DFT results

compound	symmetry	system	functional	remark	result
wurtzite gallium nitride	P63mc	B–Ca complex (B_Ga–Ca_Ga), most stable geometry for each charge state	HSE06	not checked against measurements	hydrostatic strain-induced shift in formation energy for charge state q = 0 at ΔV/V = -1.5% 91 meV; hydrostatic strain-induced shift in formation energy for charge state q = 0 at ΔV/V = +1.5% -97 meV; change in defect formation energy at -2% biaxial strain in the (001) plane for charge state 0 267 meV; change in defect formation energy at +2% biaxial strain in the (001) plane for charge state 0 -379 meV; E_form(ε = -1%) − E_form(ε = 0), uniaxial σ ∥ [100], q = 0, lowest-energy orientation -39 meV; E_form(ε = +1%) − E_form(ε = 0), uniaxial σ ∥ [100], q = 0, lowest-energy orientation -108 meV
α-alumina	R-3c	Ca–Zr complex (Ca_Al–Zr_Al), most stable geometry for each charge state	HSE06	not checked against measurements	hydrostatic strain-induced shift in formation energy for charge state q = 0 at ΔV/V = -1.5% 553 meV; hydrostatic strain-induced shift in formation energy for charge state q = 0 at ΔV/V = +1.5% -539 meV; change in defect formation energy at -2% biaxial strain in the (001) plane for charge state 0 1410 meV; change in defect formation energy at +2% biaxial strain in the (001) plane for charge state 0 -1334 meV; E_form(ε = -1%) − E_form(ε = 0), uniaxial σ ∥ [100], q = 0, lowest-energy orientation 240 meV; E_form(ε = +1%) − E_form(ε = 0), uniaxial σ ∥ [100], q = 0, lowest-energy orientation -240 meV
monoclinic ZrO2	P21/c	Nb on Zr's site next to interstitial H, in its lowest form at each charge	HSE06	not checked against measurements	hydrostatic strain-induced shift in formation energy for charge state q = 0 at ΔV/V = -1.5% -49 meV; hydrostatic strain-induced shift in formation energy for charge state q = 0 at ΔV/V = +1.5% 51 meV; change in defect formation energy at -2% biaxial strain in the (001) plane for charge state 0 70 meV; change in defect formation energy at +2% biaxial strain in the (001) plane for charge state 0 -33 meV; formation energy relative to the unstrained crystal at -1% strain under [100] uniaxial stress, defect charge 0 -10 meV; formation energy relative to the unstrained crystal at +1% strain under [100] uniaxial stress, defect charge 0 9 meV
HfZrO4	Pc	La on Zr's site next to Ti on Hf's site, an ordered alloy, in its lowest form at each charge	HSE06	not checked against measurements	variation in defect formation energy with Fermi level at the top of the valence band, charge state -1, isotropic volume change of -1.5% 200 meV; variation in defect formation energy with Fermi level at the top of the valence band, charge state -1, isotropic volume change of +1.5% -204 meV; change in defect formation energy at -2% biaxial strain in the (001) plane for charge state -1, with the Fermi level at the VBM 311 meV; change in defect formation energy at +2% biaxial strain in the (001) plane for charge state -1, with the Fermi level at the VBM -399 meV; ΔE^f (q = -1, E_F = E_v, σ ∥ [100], ε = -1%) 29 meV; ΔE^f (q = -1, E_F = E_v, σ ∥ [100], ε = +1%) -39 meV
rutile tin dioxide	P42/mnm	Fe-on-Sn substitution, most stable geometry for each charge state	HSE06	the supercell may bias an open shell's anisotropy; not checked against measurements	variation in defect formation energy with Fermi level at the top of the valence band, charge state +1, isotropic volume change of -1.5% -192 meV; variation in defect formation energy with Fermi level at the top of the valence band, charge state +1, isotropic volume change of +1.5% 176 meV; change in defect formation energy at -2% biaxial strain in the (001) plane for charge state +1, with the Fermi level at the VBM -296 meV; change in defect formation energy at +2% biaxial strain in the (001) plane for charge state +1, with the Fermi level at the VBM 194 meV; ΔE^f (q = +1, E_F = E_v, σ ∥ [100], ε = -1%) -29 meV; ΔE^f (q = +1, E_F = E_v, σ ∥ [100], ε = +1%) 23 meV
diamond cubic silicon	Fd-3m	Sb–C complex (Sb_Si–C_i), most stable geometry for each charge state	HSE06	-	hydrostatic strain-induced shift in formation energy for charge state q = 0 at ΔV/V = -1.5% 172 meV; hydrostatic strain-induced shift in formation energy for charge state q = 0 at ΔV/V = +1.5% -168 meV; change in defect formation energy at -2% biaxial strain in the (001) plane, most favorable orientation, charge state 0 -106 meV; change in defect formation energy at +2% biaxial strain in the (001) plane, most favorable orientation, charge state 0 -485 meV; E_form(ε = -1%) − E_form(ε = 0), uniaxial σ ∥ [110], q = 0, lowest-energy orientation -62 meV; E_form(ε = +1%) − E_form(ε = 0), uniaxial σ ∥ [110], q = 0, lowest-energy orientation -120 meV
4H-silicon carbide	P63mc	B–Be complex (B_Si–Be_Si), most stable geometry for each charge state	HSE06	not checked against measurements	hydrostatic strain-induced shift in formation energy for charge state q = 0 at ΔV/V = -1.5% -133 meV; hydrostatic strain-induced shift in formation energy for charge state q = 0 at ΔV/V = +1.5% 120 meV; change in defect formation energy at -2% biaxial strain in the (001) plane for charge state 0 -501 meV; change in defect formation energy at +2% biaxial strain in the (001) plane for charge state 0 294 meV; E_form(ε = -1%) − E_form(ε = 0), uniaxial σ ∥ [100], q = 0, lowest-energy orientation -135 meV; E_form(ε = +1%) − E_form(ε = 0), uniaxial σ ∥ [100], q = 0, lowest-energy orientation 11 meV
α-quartz SiO2	P3221	F on O's site next to Mg on Si's site, in its lowest form at each charge	HSE06	not checked against measurements	variation in defect formation energy with Fermi level at the top of the valence band, charge state -1, isotropic volume change of -1.5% 58 meV; variation in defect formation energy with Fermi level at the top of the valence band, charge state -1, isotropic volume change of +1.5% -60 meV; change in defect formation energy at -2% biaxial strain in the (001) plane for charge state -1, with the Fermi level at the VBM 167 meV; change in defect formation energy at +2% biaxial strain in the (001) plane for charge state -1, with the Fermi level at the VBM -196 meV; change in defect formation energy at -1% strain under uniaxial stress along [100] for charge state -1, most favorable orientation, Fermi level at the VBM 4 meV; change in defect formation energy at +1% strain under uniaxial stress along [100] for charge state -1, most favorable orientation, Fermi level at the VBM -76 meV